{"formula": "InAlAs (6.25% In)/AlAsSb (87.5% Sb) heterostructure, (001) orientation, at the in-plane lattice constant of InP", "xc": "HSE06 + SOC", "conduction-band offset (second layer minus the first layer) [eV]": 0.256, "valence-band offset (first layer minus the second layer) [eV]": -0.739, "calculated energy gap of the first layer [eV]": 1.66, "calculated energy gap of the second layer [eV]": 1.18}
{"formula": "Al0.5Ga0.5As0.25Sb0.75/indium phosphide heterostructure, (001) orientation, at the in-plane lattice constant of InP", "xc": "HSE06 + SOC", "conduction-band offset (second layer minus the first layer) [eV]": -0.664, "valence-band offset (first layer minus the second layer) [eV]": 0.863, "calculated energy gap of the first layer [eV]": 1.19, "calculated energy gap of the second layer [eV]": 1.38}
{"formula": "In0.6875Ga0.3125As0.8125P0.1875/aluminum arsenide heterostructure, (001) orientation, at the in-plane lattice constant of In0.3125Al0.6875As0.9375P0.0625", "xc": "HSE06 + SOC", "conduction-band offset (second layer minus the first layer) [eV]": 0.608, "valence-band offset (first layer minus the second layer) [eV]": 0.508, "calculated energy gap of the first layer [eV]": 0.687, "calculated energy gap of the second layer [eV]": 1.80}
{"formula": "GaAsSb (50% Sb)/In0.1875Al0.8125As0.6875Sb0.3125 heterostructure, (001) orientation, at the in-plane lattice constant of InP", "xc": "HSE06 + SOC", "conduction-band offset (second layer minus the first layer) [eV]": 0.430, "valence-band offset (first layer minus the second layer) [eV]": 0.450, "calculated energy gap of the first layer [eV]": 0.741, "calculated energy gap of the second layer [eV]": 1.62}
{"formula": "β-Al0.25Ga1.75O3/β-Al0.75In0.25GaO3 on β-Al0.75In0.25GaO3(001)", "xc": "a dielectric-dependent hybrid + SOC", "conduction-band offset (second layer minus the first layer) [eV]": 0.255, "calculated energy gap of the first layer [eV]": 5.23, "calculated energy gap of the second layer [eV]": 5.50}
{"formula": "silver niobate/sodium niobate heterostructure, (001) orientation, at the in-plane lattice constant of SrTiO3", "xc": "a dielectric-dependent hybrid + SOC", "remark": "this method failed a lab check: barrier for electrons", "conduction-band offset (second layer minus the first layer) [eV]": 0.293}
{"formula": "ZnCdTe (43.75% Zn)/magnesium telluride heterostructure, (001) orientation, at the in-plane lattice constant of Zn0.1875Cd0.8125Te", "xc": "HSE06 + SOC", "conduction-band offset (second layer minus the first layer) [eV]": 0.838, "valence-band offset (first layer minus the second layer) [eV]": 0.765, "calculated energy gap of the first layer [eV]": 1.40, "calculated energy gap of the second layer [eV]": 3.01}
{"formula": "Zn0.5625Cd0.4375Se/MgS on Zn0.75Cd0.25Se(001)", "xc": "HSE06 + SOC", "conduction-band offset (second layer minus the first layer) [eV]": 1.07, "valence-band offset (first layer minus the second layer) [eV]": 1.54, "calculated energy gap of the first layer [eV]": 1.79, "calculated energy gap of the second layer [eV]": 4.40}
{"formula": "In0.5Ga0.5As0.9375Sb0.0625/Al0.6875Ga0.3125As0.5Sb0.5 on InP(001)", "xc": "HSE06 + SOC", "conduction-band offset (second layer minus the first layer) [eV]": 1.02, "valence-band offset (first layer minus the second layer) [eV]": -0.0223, "calculated energy gap of the first layer [eV]": 0.562, "calculated energy gap of the second layer [eV]": 1.56}
{"formula": "ZnSTe (68.75% Te)/Zn0.9375Mg0.0625S0.3125Se0.6875 heterostructure, (001) orientation, at the in-plane lattice constant of GaAs", "xc": "HSE06 + SOC", "conduction-band offset (second layer minus the first layer) [eV]": -0.236, "valence-band offset (first layer minus the second layer) [eV]": 1.07, "calculated energy gap of the first layer [eV]": 1.68, "calculated energy gap of the second layer [eV]": 2.52}
{"formula": "Zn0.4375Cd0.5625Se/Zn0.375Mg0.625Se on InP(001)", "xc": "HSE06 + SOC", "conduction-band offset (second layer minus the first layer) [eV]": 0.745, "valence-band offset (first layer minus the second layer) [eV]": 0.479, "calculated energy gap of the first layer [eV]": 1.68, "calculated energy gap of the second layer [eV]": 2.91}
{"formula": "GaAsSb (50% Sb)/InAlAs (6.25% In) heterostructure, (001) orientation, at the in-plane lattice constant of In0.0625Al0.9375As", "xc": "HSE06 + SOC", "conduction-band offset (second layer minus the first layer) [eV]": -0.0324, "valence-band offset (first layer minus the second layer) [eV]": 1.15, "calculated energy gap of the first layer [eV]": 0.853, "calculated energy gap of the second layer [eV]": 1.97}
{"formula": "In0.4375Ga0.5625As0.625P0.375/AlGaAs (43.75% Al) heterostructure, (001) orientation, at the in-plane lattice constant of GaAs", "xc": "HSE06 + SOC", "conduction-band offset (second layer minus the first layer) [eV]": 0.521, "valence-band offset (first layer minus the second layer) [eV]": 0.194, "calculated energy gap of the first layer [eV]": 1.20, "calculated energy gap of the second layer [eV]": 1.92}
{"formula": "ZnCdSe (50% Zn)/CdMgS (56.25% Cd) heterostructure, (001) orientation, at the in-plane lattice constant of Zn0.625Cd0.375Se", "xc": "HSE06 + SOC", "conduction-band offset (second layer minus the first layer) [eV]": 0.271, "valence-band offset (first layer minus the second layer) [eV]": 0.931, "calculated energy gap of the first layer [eV]": 1.74, "calculated energy gap of the second layer [eV]": 2.95}
{"formula": "ZnCdSe (68.75% Zn)/magnesium sulfide heterostructure, (001) orientation, at the in-plane lattice constant of Zn0.75Cd0.25Se", "xc": "HSE06 + SOC", "conduction-band offset (second layer minus the first layer) [eV]": 0.930, "valence-band offset (first layer minus the second layer) [eV]": 1.56, "calculated energy gap of the first layer [eV]": 1.91, "calculated energy gap of the second layer [eV]": 4.40}
{"formula": "In0.1875Ga0.8125As0.25Sb0.75/AlGaSb (75% Al) heterostructure, (001) orientation, at the in-plane lattice constant of GaSb", "xc": "HSE06 + SOC", "conduction-band offset (second layer minus the first layer) [eV]": 0.793, "valence-band offset (first layer minus the second layer) [eV]": 0.244, "calculated energy gap of the first layer [eV]": 0.313, "calculated energy gap of the second layer [eV]": 1.35}